First-principles data

formula, space group, system, functional, remark, defect formation enthalpy ΔHf [eV]
Ba2Pd6AlB, C2/m, "neutral H interstitial, pure-element reservoirs, 30-atom supercell", optB88-vdW, doubtful: it includes the strain energy of another functional's geometry, 0.26
Pt5ZnAl2, Cmmm, "neutral Zn vacancy defect, pure-element reservoirs, 32-atom supercell", PET-OMAD-S (machine-learned potential), -, 1.75
Hf7TiC8, C2/m, "neutral Ti-on-Hf antisite (site 1 of 4), pure-element reservoirs, 32-atom supercell", LDA, doubtful: it includes the strain energy of another functional's geometry, 0.77
Ca3LaZn8, P3, "neutral Ca vacancy defect (next to 3 Ca, 1 La and 12 Zn), pure-element reservoirs, 36-atom supercell", r2SCAN+SOC, doubtful: it includes the strain energy of another functional's geometry, 1.18
TiMo3Se3Te5, P1, "neutral Ti-on-Mo antisite (next to 1 Se and 5 Te), pure-element reservoirs, 24-atom supercell", LDA, doubtful: it includes the strain energy of another functional's geometry, -0.75
Au3Ag4Sn2, C2/m, "neutral Au vacancy (next to 6 Ag, 3 Au and 3 Sn), 36-atom cell, from the pure elements", r2SCAN, -, 0.40
Ru2CoPtAl4, Cmmm, "neutral Al-on-Ru antisite, pure-element reservoirs, 32-atom supercell", PET-OMat-S (machine-learned potential), -, 1.13
Ti5Ge3O, P6_3/mcm, "neutral Ge vacancy defect, pure-element reservoirs, 36-atom supercell", PBEsol, -, 3.49